DFT results

HSE06 run on CaCrO7P2 [P-1] finished: Λ at κ_cum/κ_L = 0.5 (HSE06 phonon BTE, 600 K) = 6.8 nm, relative contribution of four-phonon processes to the scattering of heat-carrying modes at 600 K, from the Boltzmann transport equation with HSE06 = 27.6 %